DFT results

## CsCNSe [Pnma]
PBE+D3(BJ) results
remark: doubtful
hole mass (harmonic mean over directions): 2.449 m_e